| crystal | space group | system | functional | remark | result |
|---|---|---|---|---|---|
| clean Si(001)-2×1, strained by −1.5% in its plane | - | reaction PH3(g) → PH2* + H* (dissociative adsorption) at the two atoms of one dimer (bare Si and bare Si), 2.29 nm² cell | HSE06-D3(BJ)//r2SCAN+rVV10 | r2SCAN+rVV10 missed its lab check on barriers | activation barrier from the adsorbed state 0.84 eV; E_TS relative to separated reactants -0.60 eV; activation energy for the back reaction 1.80 eV |
| InGaZnO4 in a low-density amorphous state at 5.53 g/cm³ | - | In atom (bonded to 5 O at 2.06 to 2.24 Å), melt-quench model no. 6, without defects | r2SCAN with semicore states | such values missed their lab check, which had only other elements; a learned potential made the glass | ¹¹⁵In quadrupolar coupling constant C_Q 199 MHz |
| hydroxylated bixbyite In2O3(111), with 3.4 bridging OH per nm² | - | band of the rock of CH3 bonded to Si (mixed with the antisymmetric Si-C stretch of CH3 bonded to Si; the 3rd highest in wavenumber of 3 such; 3 modes per cell) at the reacting site after the step O-H* + SiMe3(NMe2) → O-SiMe3* + HNMe2, 1.8 nm² cell | DFT-PBEsol | not checked against measurements; the product may have lower forms; rough, from few k-points | IR intensity per cell summed over both in-plane directions 4.8 km/mol |
| AlMe3 adsorbed on fluorinated anatase TiO2(101), with 5.2 terminal F and 5.2 bridging F per nm² | - | coverage 0.86 per nm², intact | rev-vdW-DF2//r2SCAN+rVV10 | not checked against measurements; the gap nearly closes, so it's sensitive to the cell and method; at best metastable, as a reacted form is lower in r2SCAN+rVV10 | adsorption energy relative to ½ Al2Me6 -0.27 eV |
| Al3Sc | Pm-3m | C trapped at a vacancy of Sc, C coordinated by 4 Al and 1 Sc, vacancy formation energy included, C referenced to diamond and removed Sc to elemental Sc | PBEsol on rescaled r2SCAN geometries | not checked against measurements; a site further from the vacancy may bind it more | E_sol (no ZPE) 3.75 eV |
| AlN(0001) with 0.75 ML NH2 and 0.25 ML NH3 together capping every top Al atom | - | B atom (bonded to 3 F, and to N of the surface) of intact adsorbed BF3, adsorbed at an areal density of 1.00/nm² | r2SCAN ΔSCF on r2SCAN+rVV10 geometries | its lab check passed, but had no case like this; the slab has an unscreened polarization field; the slab's own field lowers the top's lines by roughly 0.55 eV against the substrate's | binding energy E_b of the boron 1s level with respect to the vacuum level of the surface without adsorbates (calibrated to one measured line) 197.61 eV |
| Rh | Fm-3m | P at an interstitial site (P_i), in 1 bar PH3 + 1 bar H2, provided no compound precipitates | r2SCAN+rVV10 on rescaled r2SCAN geometries | not checked against measurements | base-10 logarithm of the solid solubility of phosphorus at 100 °C in atoms per matrix atom -8.3; base-10 logarithm of the solid solubility of phosphorus at 400 °C in atoms per matrix atom -4.5; base-10 logarithm of the solid solubility of phosphorus at 800 °C in atoms per matrix atom -2.5 |
| amorphous In-Ga-Zn oxide (In:Ga:Zn = 1:3:6) | - | In atom (neighbours O at 2.07, 2.13, 2.23, 2.25, 2.26 and 2.27 Å; nearest metal Ga at 3.06 Å; 4.51 Å from the defect) at an O vacancy (charge +1; the missing O was bonded to 1 Ga and 3 Zn; nearest metals Ga at 1.8 Å, Zn at 1.9 Å, Zn at 2.1 Å, Zn at 2.6 Å and Ga at 3.1 Å) | DFT-r2SCAN | not checked against measurements; a learned potential made the glass; this method's Ga and In couplings were 30 to 70% too small in two measured radicals; the isotropic part lacks core polarization; this form is never the stable one in HSE06 | a_iso(¹¹⁵In) 114 MHz; ¹¹⁵In hyperfine interaction along the principal axis of weakest coupling 110 MHz; intermediate-magnitude principal value of the ¹¹⁵In hyperfine tensor 110 MHz; largest-magnitude principal value of the ¹¹⁵In hyperfine tensor 121 MHz |
| CdTe | F-43m | Frank partial of vacancy type, Burgers vector 1/3⟨111⟩, line along ⟨110⟩, fault plane (111), lowest core structure found, dipole array with cores 22 Å apart | DFT-r2SCAN | not checked against measurements | shortest Cd-Te bond length at the Cd core 2.75 Å; d_max(Cd–Te) at the Cd core 3.04 Å; shortest Cd-Cd bond length at the Cd core 2.68 Å; largest Cd–Cd bond distance at the Cd core 2.86 Å |
| polar o-phase of ZrO2 (Pca2₁) | - | biaxial strain -1% in the (001) film plane, domain-wall-free switching along the path that swaps polar and spacer layers | HSE06 on r2SCAN+rVV10 geometries | not checked against measurements | polarization reversal barrier 42.6 meV per formula unit |
| amorphous In-Zn-O with In:Zn = 1:2 | - | H atom (neighbours Zn at 1.76 Å (which has 4 O), Zn at 1.77 Å (5 O); nearest O at 2.29 and 2.39 Å) with the most spin in its sphere at an O vacancy holding two H (charge +1; as two H on metals; the missing O was bonded to 2 In and 2 Zn; nearest metals Zn at 1.9 Å, In at 2.1 Å, In at 2.3 Å, Zn at 3.0 Å and Zn at 3.4 Å) | DFT-r2SCAN | a learned potential made the glass; this form is never the stable one in HSE06 | s-orbital spin population in the atom's PAW sphere 0.197 electrons |
| α-cristobalite SiO2(101) with 4.9 single silanols per nm² | - | band of the skeletal bend at Si bonded to three Cl and O (mixed with the antisymmetric Si-Cl stretch of Cl bonded to Si; bend of OH bonded to Hf; one mode per cell) at the reacting site after the step Hf-O-H* + SiCl4 → Hf-O-SiCl3* + HCl (earlier: HfCl4 binds at O-H and loses Cl as HCl, then H2O replaces the grafted group's Cl with OH, releasing HCl (three times)), 1.6 nm² cell | r2SCAN+rVV10 | such values missed their lab check in r2SCAN+rVV10; the product may have lower forms | harmonic vibrational frequency 624 1/cm |
| N_O in amorphous In-Ga-Zn-O (In:Ga:Zn = 3:1:2) | - | Fermi level at E_c, reference states 1/2 N2 and 1/2 O2, first shell of the O site before defect formation: Ga 1.88 Å, Zn 1.98 Å, In 2.11 Å, In 2.27 Å | HSE06 (relaxed in HSE06) | a learned potential made the glass; not checked against measurements, and a related check on crystals missed; one site in one model; may include the glass's own relaxation; a lower form of another sort isn't counted | formation energy in charge state 0 4.83 eV |
| a-Si3N4 with 4.3 NH2/nm² and 4.3 NH/nm² | - | reaction [C5H7O2]* + Hf(NEtMe)4 → NEtMe* + [C5H7O2]Hf(NEtMe)3 (Hf(NEtMe)4 = tetrakis(ethylmethylamido)hafnium) at a full inhibitor layer of acetylacetone (enol) (bound by Hacac + NH2* → C5H7O2* + NH3; 3.4 per nm²), less one molecule per cell,, surface cell area 1.16 nm² | ωB97M-V//r2SCAN+rVV10 | not checked against measurements; from a constrained structure, not a true saddle; its edge-sharing tetrahedra may be unusually reactive; one patch of a glass that a learned potential made; the slab has a lower form | E_TS relative to the separated reactants 2.59 eV |
| amorphous Ga2O3 (a-Ga2O3) | - | Ga atom (neighbours O at 1.83, 1.85, 1.85 and 1.90 Å; nearest metal Ga at 2.80 Å), melt-quench model no. 1, without defects | LAK ΔSCF on r2SCAN geometries | not checked against measurements; a learned potential made the glass | gallium 2p core-level binding energy minus its mean value in the film without defects 0.19 eV |
| isolated neutral Ge–Au atom pair | - | lowest state found, impact parameter b = 0, vs. E_cm | scalar-relativistic ωB97M-V | not checked against measurements | distance of closest approach at 1 eV 1.838 Å; distance of closest approach at 3 eV 1.758 Å; distance of closest approach at 10 eV 1.601 Å; distance of closest approach at 30 eV 1.401 Å; distance of closest approach at 100 eV 1.153 Å; distance of closest approach at 300 eV 0.918 Å |
| amorphous In-Ga-O with In:Ga = 3:1 | - | H atom (of a hydroxyl; nearest O at 0.987 and 1.84 Å; its O has In at 2.12 Å (which has 5 O), In at 2.28 Å (6 O), In at 2.30 Å (6 O)) at interstitial H (charge +1; as a hydroxyl; nearest metals In at 2.4 Å, Ga at 2.7 Å, In at 2.7 Å, In at 2.8 Å and In at 2.9 Å) | LAK on r2SCAN geometries | such values missed their lab check, which had only other elements; a learned potential made the glass | C_Q(²H) 0.229 MHz; EFG asymmetry parameter η 0.03 |
| GeSi3 | P-4m2 | Na incorporated on the Ge sublattice (NaGe), ordered phase of the alloy | DFT-HSE06 | - | shortest Na–Si bond length, q = +1 2.70 Å; Δr(Na) from the lattice site, q = +1 0.77 Å; shortest Na–Si bond length, q = 0 2.76 Å; Δr(Na) from the lattice site, q = 0 1.01 Å; shortest Na–Si bond length, q = -1 2.73 Å; Δr(Na) from the lattice site, q = -1 1.01 Å |
| the reaction CHCH(CH)O* → CHCH(C)O* + H* on Ir(211) | - | - | RPBE//rev-vdW-DF2 | not checked against measurements | ΔE_r (each adsorbed species calculated separately) -0.12 eV |
| Zn on W's site in free-standing monolayer 2H-WSe2 | - | - | dielectric-dependent range-separated hybrid r2SCAN | such values missed their lab check | E(-2/-1) - E_VBM 2.39 eV; E_CBM - E(-2/-1) 0.19 eV; (-1/-2) charge transition level relative to the vacuum level -3.38 eV |
| reaction SiH2SiH2* → 2 SiH2* on Si/Ti-terminated C54-TiSi2(131) (axes a < b < c) | - | - | optB88-vdW//rev-vdW-DF2 | the same calculation in rev-vdW-DF2 missed its lab check; the saddle has no imaginary mode on a rigid slab; the barrier may be too low, as DFT didn't follow the whole path | energy barrier for the surface reaction from the adsorbed initial state 0.24 eV |
| O(2×2)/Ru(0001) surface with hcp-site O at 1/4 ML coverage | - | surface Ru atom (bonded to H and 9 Ru, and to Al of the adsorbate; 1.2 Å below the adsorbate-free surface's top heavy atom) beside intact adsorbed AlHMe2, adsorbed at an areal density of 0.99/nm² | r2SCAN on r2SCAN+rVV10 geometries | partly dissociated, with a bond stretched by over 18%; at best metastable, as a reacted form is lower | net Bader charge of the ruthenium atom in the ground state -0.02 e; q_Bader(Ru) with the core hole (hole charge included) -0.33 e |
| the gas-phase dissociative electron attachment e⁻ + Zn(allyl) → Zn + allyl⁻ | - | - | PBE0-D3(BJ)//ωB97X-D3(BJ) | not checked against measurements | thermochemical threshold at 0 K -0.30 eV |
| gas-phase dissociative ionization e⁻ + GaH3(NCMe) → GaH3⁺ (as loosely held pieces) + MeCN + 2 e⁻ | - | NCMe: acetonitrile | CCSD(T)//ωB97X-D3(BJ) | not checked against measurements | thermochemical threshold at 0 K 10.88 eV |
| Ge-F cleavage by H3PO4(aq) in Ge(OH)3-F | - | plus 3 explicit H2O, etchant conc. 1 M, proceeding associatively | ωB97M-V/SMD//B3LYP-D4 | this method missed its lab check; the change with temperature is unreliable | Gibbs energy of activation at 80 °C taken as the largest increase from the reactants or any preceding minimum 53.2 kJ/mol; per-bond log10 TST rate (rate in s⁻¹) for 1 M etchant at T = 80 °C 5.0; Gibbs energy of activation at 160 °C taken as the largest increase from the reactants or any preceding minimum 71.5 kJ/mol; per-bond log10 TST rate (rate in s⁻¹) for 1 M etchant at T = 160 °C 4.3 |
| Al0.67Sc0.33N (wurtzite), Hf content 12.5% of cation sites, compensating cation vacancies 4.17% of cation sites | - | no applied stress, one SQS realization with cell contents Al24Sc16Hf6N48 | DFT-HSE06 | the same calculation in r2SCAN+rVV10 missed its lab check; functionals disagree widely | thickness-mode electromechanical coupling coefficient kt² 29.8 % |
| anatase TiO2 with 2 La for Ti and 1 O vacancy in 16 formula units | - | lowest arrangement found, stress-free | HSE06 on r2SCAN+rVV10 geometries | the same calculation in r2SCAN+rVV10 missed its lab check; the rutile cell is partly reconstructed; the rutile cell can't hold a distortion that may lower it; the anatase cell is partly reconstructed; these methods wrongly put other TiO2 phases below rutile | total energy referenced to the rutile polymorph -78.6 meV per formula unit |
| reaction [Zn(H2O)6]²⁺ + C2H2N3⁻ ⇌ [Zn(C2H2N3)(H2O)5]⁺ + H2O in aqueous solution | - | ligand, in any protonation state: 1,2,3-triazole | ωB97M-V/SMD//B3LYP-D4 with 12 explicit outer waters | this method missed its lab check; the method's mean absolute error on like measurements is 1.8 log units | base-10 logarithm of the binding constant K at 25 °C 5.1; standard Gibbs energy of reaction (Δ_rG°) at 25 °C -29.1 kJ/mol |
| the gas-phase dissociative electron attachment e⁻ + Pd(allyl) → Pd + allyl⁻ | - | - | PBE0-D3(BJ)//ωB97X-D3(BJ) | not checked against measurements | thermochemical threshold at 0 K 1.28 eV |
| NTi | Fm-3m | S at an interstitial site (S_i), energetically most favorable site, S from gaseous S2 dislodges N and takes its place, 6 Ti and 6 N around S, host N moved off regular sites | DFT-r2SCAN | not checked against measurements; the small cell strains the interstitial, raising its energy | E_sol (no ZPE) 6.74 eV; dissolution energy including zero-point vibrational energy 6.79 eV |
| an adatom of Mg on free-standing monolayer h-BN | - | - | r2SCAN+rVV10 | - | q at E_F = E_VBM + E_g/2 0.00 e |
| the gas-phase ion-pair formation e⁻ + YHCl2 → YCl2⁺ + H⁻ + e⁻ | - | - | PBE0-D3(BJ)//ωB97X-D3(BJ) | not checked against measurements | thermochemical threshold at 0 K 8.85 eV |